With PBEsol, we obtain for Ba2Hg3Ga (space group Pmm2) (on the lattice of Ba2Ag3Ga) a mean distance to the nearest neighbour of 2.917 Å and a mean distance from the Hg site to its 3 nearest neighbours of 2.757 Å.
With r2SCAN, we obtain for CoPt8 (space group I4/mmm) ((001)-plane biaxial strain: +1.5%, cell clamped out of plane) a mean distance to the nearest neighbour of 2.750 Å, a shortest distance from Pt to its first shell of neighbours of 2.735 Å and a longest distance from Pt to its first shell of neighbours of 2.881 Å.
With r2SCAN, we obtain for Sn5CdSe6 (space group C2/m) (in the Sn5GeSe6 lattice) a mean distance to the nearest neighbour of 2.905 Å and a mean distance from the Cd site to its 6 nearest neighbours of 2.887 Å.
With r2SCAN, we obtain for Sc6Sn2C (space group P-3m1) (on the lattice of Sc6Sn2O) a mean distance to the nearest neighbour of 2.419 Å and a mean distance from the C site to its 6 nearest neighbours of 2.208 Å.
Calculations on AgSn2 (space group I4/mcm) with r2SCAN (remark: doubtful: the k-mesh, or the interpolation on it, may be too coarse) yield a mean distance to the nearest neighbour of 2.971 Å, a lattice constant a of 7.052 Å and a lattice constant c of 5.720 Å.
With PBEsol, we obtain for AgAu (space group P4/nmm) (in the AgIn lattice) (remark: doubtful) a mean distance to the nearest neighbour of 3.007 Å.
With r2SCAN, we obtain for Mg2HgZnTe4 (space group Pmm2) (+1.6% biaxial strain in the (100) plane, other dimensions held) a mean distance to the nearest neighbour of 2.763 Å, a shortest distance from Mg to its first shell of neighbours of 2.816 Å and a longest distance from Mg to its first shell of neighbours of 2.832 Å.
With HSE06, we obtain for Sr2CdAsSb (space group Cmc21) (+1.5% biaxial strain in the (010) plane, other dimensions held) a mean distance to the nearest neighbour of 2.957 Å, a shortest distance from Cd to its first shell of neighbours of 2.765 Å and a longest distance from Cd to its first shell of neighbours of 3.017 Å.
Calculations on La3AlO (space group Pm-3m) (in the La3SnO lattice) with r2SCAN yield a mean distance to the nearest neighbour of 2.740 Å and a mean distance from the Al site to its 12 nearest neighbours of 3.579 Å.
With r2SCAN, we obtain for β-tellurium(VI) oxide ((10-10)-plane biaxial strain: +1.6%, cell clamped out of plane) a mean distance to the nearest neighbour of 1.924 Å, a shortest distance from Te to its first shell of neighbours of 1.921 Å and a longest distance from Te to its first shell of neighbours of 1.932 Å.
Calculations on ScGa4N5 (space group I-4m2) (on the lattice of ScAl4N5) with r2SCAN yield a mean distance to the nearest neighbour of 1.925 Å and a mean distance from the Ga site to its 4 nearest neighbours of 1.914 Å.
With r2SCAN, we obtain for Fr2NaGaCl5F (space group I4mm) (+5.4% [110]/[001] shear strain) a mean distance to the nearest neighbour of 2.509 Å.